First-principles data

crystal	space group	system	theory	remark	result
6-atom iridium nucleus on the clean α-Al₂O₃(0001) surface	-	lowest-energy structure found, unreacted with the surface	r²SCAN+rVV10	this method missed its lab check	−E_form per atom of the adsorbed cluster, relative to isolated adatoms (positive = stable) 2.76 eV; formation energy per atom with respect to bulk metal 2.61 eV; mean adsorption energy per atom relative to free atoms (positive = exothermic) 4.97 eV; dissociation energy into adsorbed 4-atom and 2-atom clusters 3.82 eV; dissociation energy into adsorbed 3-atom and 3-atom clusters 4.29 eV
amorphous In-Ga-Zn oxide (In:Ga:Zn = 4:2:3)	-	O atom (neighbours Zn at 1.89 Å (which has 4 O), Zn at 1.94 Å (4 O), In at 2.02 Å (6 O); 3.25 Å from the defect) at an O vacancy holding one H (charge -1; as H on metal; the missing O was bonded to 2 In and 1 Ga; nearest metals Ga at 1.7 Å, In at 2.1 Å, Zn at 2.7 Å, In at 3.4 Å and Zn at 3.5 Å)	LAK ΔSCF on r²SCAN geometries	not checked against measurements; a learned potential made the glass; it may ionize in a larger cell; metals trap two of the electrons, and in HSE06 such forms are almost never as stable as charge +1; includes a lasting rearrangement of the glass; without the cell's charged background, about 0.2 eV higher per unit of positive charge	oxygen 1s core-level binding energy minus its mean value in the film without defects -1.28 eV
Ga-Zn-O in the amorphous phase (Ga:Zn at. ratio 1:5)	-	Zn atom (neighbours O at 1.81, 1.86 and 2.03 Å; nearest metal Zn at 2.76 Å; 4.17 Å from the defect) at an O vacancy (charge +1; the missing O was bonded to 4 Zn; nearest metals Zn at 1.8 Å, Zn at 1.9 Å, Zn at 2.0 Å, Zn at 2.4 Å and Zn at 3.1 Å)	r²SCAN	a learned potential made the glass; this form is never the stable one in HSE06	site-projected s spin magnetisation (PAW sphere) 0.005 electrons; α minus β p-electron population in the atom's PAW sphere 0.002 electrons; d spin density integrated over the atom's PAW sphere 0.000 electrons
zinc-blende GeSi	-	interstitial F atom, ordered alloy, ground-state structure in each charge state	HSE	the same atoms are lower as another defect; not checked against measurements	trace of the relaxation volume tensor for q = +1, EF at the VBM 16.2 Å3; defect relaxation volume in charge state +1 at EF = E_CBM 13.4 Å3; gradient of formation energy against tensile biaxial strain, (001) plane, charge +1, p-type limit (EF at VBM) -111 meV/%; dE_f/dε for uniaxial stress ∥ [110] (ε > 0 in tension, q = +1, EF = E_VBM, min. over orientations) -98 meV/%; max ∂E_form/∂ε for [110] uniaxial stress, tension positive, maximum taken over orientations, charge state q = +1, εF = VBM -9 meV/%
hafnon (HfO₄Si)	-	Y-on-Hf substitution	DD-RSH-CAM	a lower state may be missing; the carriers may be the host's own; a charge may not be stable; a further charge may be stable; this method missed its lab check	q_max (stable charge states) 1 e
silicon (100) surface, 2×1 dimer reconstruction, with one hydrogen atom on each dimer atom	-	reaction [C4H9O3P]H* + Ru(EtCp)2 → [C4H9O3P]Ru(EtCp)* + EtCpH (Ru(EtCp)2 = bis(ethylcyclopentadienyl)ruthenium) at a full inhibitor layer of butylphosphonic acid (bound by BuPO3H2 + H* → PC4H10O3* + H2; 5.1 per nm²), A = 1.18 nm², P = 10 Pa	transition-state theory on rev-vdW-DF2//r²SCAN+rVV10	not checked against measurements; from a constrained structure, not a true saddle; the final products' energy is unknown; with estimated vibrations	lg(r_net / s⁻¹) per site, competing pathways excluded, T = 150 °C -78.8; lg(r_net / s⁻¹) per site, competing pathways excluded, T = 250 °C -64.4; lg(r_net / s⁻¹) per site, competing pathways excluded, T = 350 °C -54.6
In₂O₃ with an amorphous structure	-	O atom (bonded to 4 In; 2.59 Å from the defect) at an O vacancy holding two H (charge +2; as one H on metal and a hydroxyl; the missing O was bonded to 4 In; nearest metals In at 2.0 Å, In at 2.3 Å, In at 2.4 Å, In at 3.0 Å and In at 3.7 Å)	HSE06 on r²SCAN geometries	such values missed their lab check; a learned potential made the glass	¹⁷O quadrupolar coupling constant C_Q -3.21 MHz
HfO₂	Pca2₁	interstitial Br atom, at the global minimum of its migration energy profile	HSE	a rival form or path lies close; not checked against measurements	minimum principal component of the elastic dipole tensor, charge state +1, Fermi level at the valence band maximum (positive for expansion) 15.9 eV; intermediate principal value of the elastic dipole tensor (positive = expansive) for charge state +1, Fermi level at the VBM 31.0 eV; most positive principal value of the elastic dipole tensor for charge state +1, Fermi level pinned at the VBM (positive for an expansive defect) 34.1 eV
aqueous Si(OSi(OH)3)2(OH)-OSi(OH)3	-	before any attack on the bond shown by the dash	ωB97M-V/SMD//B3LYP-D4	-	Si-O Wiberg bond order (bond to the leaving group) 0.72; intrinsic atomic orbital partial charge on the central silicon atom 1.98 e; charge of the departing O atom in the intrinsic atomic orbital basis -1.02 e; energy of the highest occupied molecular orbital -11.511 eV; LUMO energy (may be a diffuse state) 0.395 eV
zinc-blende AlP	F4̄3m	Zn-on-Al substitution, charge state -1, free-carrier scattering neglected, defect concentration 1 × 10²⁰ cm⁻³	HSE06 (partly with r²SCAN force constants) + T-matrix and Boltzmann transport	the same calculation in r2SCAN missed its lab check on dopants that give free carriers	mean inverse phonon lifetime at 1 THz from the defect mass difference alone 0.075 ns⁻¹; mean inverse phonon lifetime at 1.5 THz from the defect mass difference alone 0.48 ns⁻¹; mean inverse phonon lifetime at 2 THz from the defect mass difference alone 2.2 ns⁻¹; mean inverse phonon lifetime at 3 THz from the defect mass difference alone 43 ns⁻¹; mean inverse phonon lifetime at 4 THz from the defect mass difference alone 61 ns⁻¹; mean inverse phonon lifetime at 6 THz from the defect mass difference alone 33 ns⁻¹
Sc(Me-amd)2 adsorbed on Al/Sc-terminated Al3Sc(111)	-	Me-amd: N,N'-dimethylacetamidinate	r²SCAN+rVV10//rev-vdW-DF2	the same calculation in rev-vdW-DF2 missed its lab check	reaction energy to form it from solid scandium and gaseous CH₄, NH₃ and H₂ 5.24 eV
free pair of neutral zinc and krypton atoms	-	CM-frame energies, classical scattering off the repulsive wall of the lowest electronic state found	scalar-relativistic Hartree-Fock	not checked against measurements	transport cross-section σtr at E = 100 eV 4.01 Å²; transport cross-section σtr at E = 300 eV 2.44 Å²; transport cross-section σtr at E = 1000 eV 1.37 Å²; transport cross-section σtr at E = 3000 eV 0.708 Å²
free pair of neutral rhodium and platinum atoms	-	state: lowest found, ratio: interaction energy / unscreened nuclear repulsion energy	scalar-relativistic r²SCAN	not checked against measurements; lacks spin-orbit coupling, which matters here	interatomic screening function at 1.8 Å separation 5.07e-05; interatomic screening function at 2 Å separation -8.84e-05; interatomic screening function at 2.2 Å separation -0.000139
underdense amorphous InGaZnO₄ of density 5.24 g/cm³	-	Zn atom (bonded to 3 O; 2.37 Å from the defect) at an O vacancy (charge 0; the missing O was bonded to 1 Ga and 2 Zn; nearest metals Ga at 1.4 Å, Zn at 1.6 Å, Zn at 2.4 Å, Zn at 3.2 Å and In at 3.5 Å)	LAK on r²SCAN geometries	such values missed their lab check; a learned potential made the glass	electric quadrupole interaction constant C_Q(⁶⁷Zn) 48.4 MHz
gas-phase reaction SnHBr3 → SnHBr2 + Br	-	-	CCSD(T)//PBE0-D3(BJ)	-	BDE at 298 K 308.7 kJ/mol
6R-CaSi₂	-	DFT-r2SCAN optimised crystal structure	HSE06 + Boltzmann transport with a constant mean free path	the same calculation in r2SCAN missed its lab check; so anisotropic that a polycrystal's value can lie far from the mean	ordinary Hall coefficient R0 at 295 K in a weak field parallel to a (negative for electron-like carriers) 11.4 ×10⁻¹⁰ m³/C; ordinary part of the weak-field Hall coefficient at 295 K for H//c (RH < 0 if electron-like) -23.0 ×10⁻¹⁰ m³/C; directional mean of the ordinary Hall coefficient for ωcτ ≪ 1 at 295 K (RH < 0 for electrons) -0.031 ×10⁻¹⁰ m³/C
polar o-HfO₂ with 12.5% of the cations replaced by Pr and 3.12% of the O sites left vacant as compensation	-	stress-free, one Hf₂₈Pr₄O₆₂ SQS, monodomain, 1 = long axis, 3 = polarization direction with fluorite as the nonpolar reference	r²SCAN	not checked against measurements; the polar phase is strongly distorted	elastic modulus C44 75 GPa; elastic modulus C55 60 GPa; elastic modulus C66 83 GPa
reaction Ru(C6H6)* + O* → Ru(cyclo[CCHCHCHCHCH])* + OH* on Ru(10-15)	-	-	RPBE//rev-vdW-DF2	-	E_act vs. separately adsorbed reactants 1.80 eV
CCN* → C2* + N* on the (110) surface of Mo₃Si	-	-	non-spin-polarized r²SCAN+rVV10//rev-vdW-DF2	the same calculation in rev-vdW-DF2 missed its lab check; these minima needn't be the lowest	forward reaction barrier relative to the local minimum directly before the TS 0.861 eV; reverse barrier height measured from the first local minimum past the saddle point 1.308 eV
amorphous Ta2O5 with 4.7 OH per nm²	-	reaction O-H* + Hf(NO3)4 → O-Hf(NO3)3* + HNO3, 1.27 nm² cell	r²SCAN+rVV10	one patch of a glass that a learned potential made; the saddle may be that of another motion; the slab has a lower form	dTS(H–O) of the bond formed in the reaction 0.98 Å; dTS(Hf–O) of the bond formed in the reaction 1.90 Å; O–H separation at the saddle point for the bond that breaks 2.62 Å; shorter of the two scissile hafnium–oxygen bond distances at the transition state 2.29 Å; longer of the two scissile Hf–O bond lengths in the TS geometry 3.29 Å; lower bound on the imaginary frequency of the transition state 26 1/cm
free pair of neutral technetium and hafnium atoms	-	lab energies for Tc on stationary Hf, classical scattering off the repulsive wall of the lowest electronic state found	scalar-relativistic r²SCAN	not checked against measurements	nuclear stopping power per unit atomic number density at 155 eV 324 eV Å²; nuclear stopping power per unit atomic number density at 465 eV 666 eV Å²; nuclear stopping power per unit atomic number density at 1549 eV 1330 eV Å²; nuclear stopping power per unit atomic number density at 4646 eV 2250 eV Å²
Mo(HF)(NH) adsorbed on Mo/N-terminated β-Mo2N(001)	-	-	rev-vdW-DF2	some starts fell apart, so it may be short-lived	net Bader charge of the adsorbate -0.35 e; adsorption-induced work function change at a coverage of one adsorbate per 1.08 nm² -0.14 eV; wavenumber of the stiffest harmonic adsorbate mode 3379 1/cm
gas-phase silylation reaction NiCl₂ + Si₂H₆ → Ni(SiH₃)Cl + SiH₃Cl	-	-	PBE0-D3(BJ)//ωB97X-D3(BJ) (ωB97X-V for some structures)	not checked against measurements; the saddle lies below the separated products	activation enthalpy at 298 K relative to the separated reactants on the triplet surface 35.4 kJ/mol
aqueous cleavage of the Si-N bond of Si(SiH3)(NH2)2-NHSiH3 (a cluster model of silicon-rich nitride) by F⁻	-	microsolvated by 3 extra waters, 1 mol/L etchant, associative route	ωB97M-V/C-PCM//B3LYP-D4	this method missed its lab check	free energy of the pre-reaction complex with respect to the isolated reactants at 25 °C 32.9 kJ/mol; ΔG‡(TS1) vs. separated reactants (Si–F formation, 25 °C) 59.4 kJ/mol; free-energy difference at 25 °C (first intermediate, an adduct, minus separated reactants) 32.6 kJ/mol; relative Gibbs energy of the adduct INT2 (25 °C, separated reactants as zero) 72.0 kJ/mol; ΔG(separated reactants → product complex) at 25 °C 15.7 kJ/mol
a Ga dangling bond (backed by three N) with added H near the interface of SiO2 on the polar faces of Al0.25Ga0.75N	-	0.5 Å into the Al0.25Ga0.75N from interface 1, the metal face, (0001), of Al0.25Ga0.75N against SiO2	r²SCAN	one site in one model; the passivant doesn't stay bonded at the defect; the defect moves or rebonds away from this site; this method missed its lab check	N-H bond length, charge state +2 1.031 Å; harmonic N-H stretch wavenumber, charge state +2 3334 1/cm; anharmonic ν̃(N–H) stretch, charge state +2 3187 1/cm; harmonic ω(N-D) at charge state +2 2436 1/cm; anharmonically corrected N-D stretch wavenumber for charge state +2 2357 1/cm
fragmentation of gaseous Rh(OH)₂ into Rh(OH) and OH⁻ upon electron capture	-	-	PBE0-D3(BJ)//ωB97X-D3(BJ)	not checked against measurements	0 K thermochemical threshold energy 1.73 eV
α-PbO₂-type TiO₂ co-doped with 1 Zn on Ti sites and 2 F on O sites in 8 formula units	-	minimum-energy configuration among those examined, at zero applied stress	LDA	the same calculation in r2SCAN+rVV10 missed its lab check; these methods wrongly put other TiO2 phases below rutile; the α-PbO2-type cell's phonons weren't tested	energy relative to rutile 4.0 meV per formula unit
free pair of neutral tantalum and rhenium atoms	-	lowest state identified, spin-unrestricted SCF	scalar-relativistic r²SCAN	-	net unpaired electron count at an internuclear distance of 0.45 Å 0.00; net unpaired electron count at an internuclear distance of 0.5 Å 2; net unpaired electron count at an internuclear distance of 0.6 Å 2; net unpaired electron count at an internuclear distance of 0.7 Å 2; net unpaired electron count at an internuclear distance of 1.6 Å 0.00; net unpaired electron count at an internuclear distance of 1.8 Å 0.00
substitutional defect Zr_Hf in an unsupported 1T-HfS₂ sheet one monolayer thick	-	-	rev-vdW-DF2	such values missed their lab check	(0/+2) charge transition level above the VBM -0.78 eV; (0/+2) charge transition level below the CBM 2.00 eV; ε(+2/0) − E_vac -7.30 eV
S substituting for Co at the Σ3 (112)[1-10] symmetric tilt grain boundary in fluorite CoSi2	-	GB solute coverage = 0.96 atoms nm⁻²	PBEsol + Landauer transport	the same calculation in r2SCAN missed its lab check on pure metals' clean boundaries; may not be converged	segregation-induced change in GB specific resistance -0.21 fΩ m²; specific resistance 1.39 fΩ m²; mean reflection coefficient for electrons 53.2 %; G/A (Landauer) 0.3823 ×10¹⁵ S/m²
a free-standing (001) film of 6 cation layers cut from monoclinic (P21/c) Hf0.5Zr0.5O2	-	Hf and Zr in alternate planes, with 1 × (O replaced by 2 F) on each face per 27 Å² cell	r²SCAN+rVV10	not checked against measurements	average bond length of 2-fold coordinated F at the surface with the higher vacuum level 2.13 Å; ⟨q_Bader⟩ of F bound to 2 cations at the higher-E_vac surface -0.75 e; average bond length of 2-fold coordinated O at the surface with the higher vacuum level 1.96 Å; ⟨q_Bader⟩ of O bound to 2 cations at the higher-E_vac surface -1.22 e; average bond length of 3-fold coordinated O at the surface with the higher vacuum level 2.10 Å; ⟨q_Bader⟩ of O bound to 3 cations at the higher-E_vac surface -1.31 e
bare rutile SnO2(110)	-	ligand transfer O* + CCl4 → O-CCl3* + Cl*, which hands Cl to a top Sn atom (originally bonded to 5 O), 1.29 nm² cell	RPBE//r²SCAN+rVV10	not checked against measurements; sensitive to the slab's thickness	E_ads before reaction (negative = bound) 0.36 eV; ΔE_rxn (separated reactants → product, most favourable site found) -1.00 eV